Simulation summary

Calculations on cobalt substituting for nickel (Co_{Ni}) in Ni2GaO4 in I41/amd, no. 141 (1 in 8) with PBEsol yield a substitution energy of -0.77 eV. With PBEsol, we obtain for Zr3AlO in Cmcm, no. 63 a formation energy of -1.37 eV/atom.